Calculated properties

Calculations on a Cr atom occupying a Zr lattice site (CrZr) in baddeleyite (ZrO₂) with DD-RSH-CAM (remark: this method missed its lab check on levels) yield an emission width at 300 K (hole capture at charge -2) of 0.91 eV.

Calculations on a K atom occupying an In lattice site (KIn) in ordered In₀.₅Al₀.₅P (No. 115) with DD-RSH-CAM yield an emission width at 300 K (hole capture at charge -2) of 0.32 eV.

With DD-RSH-CAM, we obtain for a Ce atom occupying an Al lattice site (CeAl) in rhombohedral perovskite LaAlO₃ (remark: not checked against measurements) an emission width at 300 K (hole capture at charge 0) of 0.77 eV.

With DD-RSH-CAM, we obtain for vanadium (V, which isn't a vacancy) on Cd's site in Mg3CdTe4 (P-43m) (an ordered alloy) (remark: this method missed its lab check on levels) an emission width at 300 K (electron capture at charge +1) of 0.35 eV.

With DD-RSH-CAM, we obtain for Ni on In's site in InAl3P4 (P-43m) (an ordered alloy) (remark: this method missed its lab check on levels) an emission width at 300 K (electron capture at charge 0) of 0.25 eV.

With HSE06, we obtain for a Pt atom occupying a Zn lattice site (PtZn) in zinc-blende ZnTe an emission width at 300 K (electron capture at charge 0) of 0.24 eV.

With DD-RSH-CAM, we obtain for interstitial Fe in Al2SbAs (P-4m2) (an ordered alloy) (remark: a lower state may be missing; this method missed its lab check on levels) an emission width at 300 K (hole capture at charge +1) of 0.24 eV.

Calculations on an I atom occupying an As lattice site (IAs) in cubic BAs (No. 216) with DD-RSH-CAM yield an emission width at 300 K (hole capture at charge +1) of 0.30 eV.

With HSE06, we obtain for interstitial Mn in zinc-blende GaP (F-43m) (remark: a lower state may be missing; this method missed its lab check on levels) an emission width at 300 K (hole capture at charge +1) of 0.26 eV.

Calculations on a Re atom occupying a Ti lattice site (ReTi) in tetragonal PbTiO₃ with DD-RSH-CAM yield an emission width at 300 K (hole capture at charge 0) of 0.73 eV.

Calculations on the Mn interstitial (Mnᵢ) in argutite (GeO₂) with DD-RSH-CAM (remark: a lower state may be missing; this method missed its lab check on levels) yield an emission width at 300 K (hole capture at charge +2) of 0.86 eV.

With HSE06, we obtain for a Mn atom occupying a Hf lattice site (MnHf) in ordered Hf₀.₅Zr₀.₅O₂ (No. 2) (atomically ordered alloy) (remark: this method missed its lab check on levels) an emission width at 300 K (hole capture at charge -2) of 0.74 eV.

Calculations on an Ir atom occupying a Ge lattice site (IrGe) in ordered GeSe₀.₂₅S₀.₇₅ (No. 2) (ordered alloy, Wyckoff position 2i with 2 S and 1 Se neighbors at an average distance of 2.48 Å) with HSE06 (remark: a charge may not be stable) yield an emission width at 300 K (electron capture at charge 0) of 0.32 eV.

Calculations on Ir on Nb's site in B-Nb2O5 (C2/c) with DD-RSH-CAM yield an emission width at 300 K (electron capture at charge +1) of 0.66 eV.

Calculations on Bi on Al's site in Ga3AlP4 (P-43m) (an ordered alloy) with HSE06 yield an emission width at 300 K (hole capture at charge 0) of 0.21 eV.

With DD-RSH-CAM, we obtain for an Ag atom occupying a Zn lattice site (AgZn) in ordered Mg₀.₅Zn₀.₅Se (No. 115) (atomically ordered alloy) (remark: a lower state may be missing; this method missed its lab check on levels) an emission width at 300 K (electron capture at charge 0) of 0.29 eV.

Calculations on a Na atom occupying an Al lattice site (NaAl) in ordered In₀.₂₅Al₀.₇₅As (No. 215) (atomically ordered alloy) with HSE06 (remark: not converged with the cell's size) yield an emission width at 300 K (electron capture at charge -1) of 0.31 eV.

With HSE06, we obtain for a C atom occupying a Si lattice site (CSi) in zircon (ZrSiO₄) an emission width at 300 K (electron capture at charge +1) of 0.79 eV.

With DD-RSH-CAM, we obtain for K on B's site in Al7BN8 (Cm) (an ordered alloy) (remark: not converged with the cell's size) an emission width at 300 K (electron capture at charge -1) of 0.69 eV.

With HSE06, we obtain for a B atom occupying an Al lattice site (BAl) in w-AlN an emission width at 300 K (electron capture at charge +1) of 0.76 eV.

With DD-RSH-CAM, we obtain for a K atom occupying a Sc lattice site (KSc) in ordered Sc₀.₁₂₅Al₀.₈₇₅N (No. 8) (atomically ordered alloy) an emission width at 300 K (electron capture at charge -1) of 0.66 eV.

With DD-RSH-CAM, we obtain for a Sc atom occupying an Al lattice site (ScAl) in ordered In₀.₁₂₅Al₀.₈₇₅N (No. 8) (atomically ordered alloy, substitution at the 2a Wyckoff site, 4 neighbouring N atoms, average site–N distance 1.91 Å) an emission width at 300 K (electron capture at charge +1) of 0.53 eV.

Calculations on a Rh atom occupying a Sc lattice site (RhSc) in C-type Sc₂O₃ (Wyckoff 8a site, 6-fold coordinated by O, mean neighbour distance 2.12 Å) with DD-RSH-CAM yield an emission width at 300 K (hole capture at charge -1) of 0.82 eV.

Calculations on a Mn atom occupying a Mg lattice site (MnMg) in sellaite (MgF₂) with DD-RSH-CAM (remark: this method missed its lab check on levels) yield an emission width at 300 K (electron capture at charge +1) of 1.11 eV.

Calculations on a vanadium atom occupying a Sb lattice site in stibnite Sb₂S₃ (No. 62) (4c Wyckoff site, 5 S neighbors, mean distance 2.70 Å) with DD-RSH-CAM (remark: this method missed its lab check on levels) yield an emission width at 300 K (electron capture at charge 0) of 0.38 eV.

With HSE06, we obtain for a Sc atom occupying a Mg lattice site (ScMg) in MgAl₂O₄ spinel (No. 227) (remark: this method missed its lab check on levels) an emission width at 300 K (hole capture at charge 0) of 0.81 eV.

With DD-RSH-CAM, we obtain for Ir on Ge's site in cristobalite-like GeSe2 (I-42d) an emission width at 300 K (electron capture at charge 0) of 0.31 eV.

Calculations on N on Se's site in Zn4SeS3 (P-43m) (an ordered alloy) with DD-RSH-CAM (remark: not converged with the cell's size; a lower state may be missing; a charge may not be stable; this method missed its lab check on levels) yield an emission width at 300 K (electron capture at charge 0) of 0.47 eV.